DFT results

A Mg<sub>Al</sub>-Zn<sub>Al</sub> pair in AlN (aluminum nitride) (charge +1, spin 3/2, about C1 symmetry) was studied in DFT-HSE06 (remark: the ground state is unsure), where its summed spin population Σρ(Al) equals 0.00 electrons, its summed spin population Σρ(Mg) equals 0.04 electrons, its summed spin population Σρ(N) equals 2.87 electrons and its summed spin population Σρ(Zn) equals 0.10 electrons. Within r²SCAN on HSE06 geometries, the point defect Au<sub>i</sub> in sapphire (aluminium oxide) (charge 0, spin 1/2, about C1 symmetry) (remark: this charge is never the stable one) is found to have a summed spin population Σρ(Al) of 0.17 electrons, a summed spin population Σρ(Au) of 0.23 electrons and a summed spin population Σρ(O) of 0.60 electrons. Within PBEsol on HSE06 geometries, an Al<sub>Zr</sub>-Ta<sub>Zr</sub> pair in monoclinic zirconium oxide [#14] (charge -1, spin 1/2, about C1 symmetry) is found to have a summed spin population Σρ(Al) of 0.00 electrons, a summed spin population Σρ(O) of 0.28 electrons, a summed spin population Σρ(Ta) of 0.44 electrons and a summed spin population Σρ(Zr) of 0.27 electrons. An Al<sub>B</sub>-N<sub>B</sub> pair in h-boron nitride [#194] (at the measured lattice, charge -1, spin 1/2, about C1 symmetry) was studied in PBEsol on HSE06 geometries (remark: this charge is never the stable one; a lower, rearranged state exists), where its summed spin population Σρ(Al) equals 0.23 electrons, its summed spin population Σρ(B) equals 0.48 electrons and its summed spin population Σρ(N) equals 0.28 electrons. An Al<sub>Zr</sub>-F<sub>O</sub> pair in HfZrO<sub>4</sub> (HZO) [#7] (polar orthorhombic phase, Hf and Zr in alternate (001) planes, charge +1, spin 1/2, on the O site with 2 Hf and 1 Zr at a mean 2.11 Å, about C1 symmetry) was studied in r²SCAN on HSE06 geometries (remark: a lower, rearranged state exists), where its summed spin population Σρ(Al) equals -0.01 electrons, its summed spin population Σρ(F) equals 0.00 electrons, its summed spin population Σρ(Hf) equals -0.01 electrons, its summed spin population Σρ(O) equals 1.03 electrons and its summed spin population Σρ(Zr) equals 0.00 electrons. Within DD-PBE0 on HSE06 geometries, an Al<sub>Ge</sub>-N<sub>O</sub> pair in quartz-type germanium oxide (charge 0, spin 1, about C1 symmetry) is found to have a summed spin population Σρ(Al) of 0.00 electrons, a summed spin population Σρ(Ge) of 0.00 electrons, a summed spin population Σρ(N) of 1.86 electrons and a summed spin population Σρ(O) of 0.14 electrons.